Computed values

| crystal | symmetry | case | method | result |
|---|---|---|---|---|
| TiAl2 | I41/amd | Sn substituting for Ti, 1 in 8 | PBEsol | density of states N(E) averaged over approximately EF ± 0.4 eV 0.531 states/eV per atom |
| Ti5Si | Cmmm | (100) facet, thickness t = 3.9 Å | HISS | density of states N(E) averaged over approximately EF ± 0.2 eV 0.623 states/eV per atom |
| LaAg6Al6 | C2/m | neutral Ag vacancy (site 1 of 3), 26-atom cell | PBEsol | density of states N(E) averaged over approximately EF ± 0.4 eV 0.323 states/eV per atom |
| ZrOTe | P4/nmm | sheet, 2 layers | PBEsol | E_vac − E_VBM 5.0 eV |
| USbTe | P4/nmm | neutral Sb-on-Te antisite, 24-atom cell | LDA | density of states N(E) averaged over approximately EF ± 0.4 eV 2.303 states/eV per atom; spin polarization around the Fermi energy 82.92 %; total magnetic moment per cell 18.87 μ_B; maximum atom-resolved spin moment 2.289 μ_B |
| WRu4Al3 | I4/mmm | neutral aluminum on the tungsten site, 32 atoms/cell | r2SCAN | density of states N(E) averaged over approximately EF ± 0.4 eV 0.457 states/eV per atom |
| Ru2CoAl3 | P4/nmm | - | HSE06 | density of states N(E) averaged over approximately EF ± 0.4 eV 0.352 states/eV per atom |
| TaWSi | - | (010)-oriented film, thickness ≈ 9 Å, indexed as {100} in the underlying tetragonal cell, Nb substituted for the outermost Ta | r2SCAN | density of states N(E) averaged over approximately EF ± 0.2 eV 0.807 states/eV per atom |